First-principles data

| crystal | space group | theory | result |
|---|---|---|---|
| MgAg₈Ga₂ | C2/m | r2SCAN | ρλ along the worst axis 13.5 ×10⁻¹⁶ Ω m² |
| Y₃ZnIn₃ | C2/m | r2SCAN | ρλ along the worst axis 38.0 ×10⁻¹⁶ Ω m²; spin polarization of the current 22 % |
| YPt₃Al₂ | P6₃/mmc | r2SCAN | ρλ along the worst axis 19.3 ×10⁻¹⁶ Ω m² |
| Hf₂Fe₃Ru | P6₃/mmc | r2SCAN | ρλ along the worst axis 27.0 ×10⁻¹⁶ Ω m²; spin polarization of the current 6 % |
| Sc₂MgGa₃ | Fmmm | r2SCAN | ρλ along the worst axis 25.7 ×10⁻¹⁶ Ω m² |
| La₆MnTe₂ | P-62m | r²SCAN+rVV10 | ρλ along the worst axis 39.5 ×10⁻¹⁶ Ω m²; spin polarization of the current -41 % |
| TiW | Cmmm | r2SCAN | ρλ along the worst axis 13.1 ×10⁻¹⁶ Ω m²; spin polarization of the current 25 % |
| PtCu₆Zn₂ | C2/m | r2SCAN | ρλ along the worst axis 13.7 ×10⁻¹⁶ Ω m² |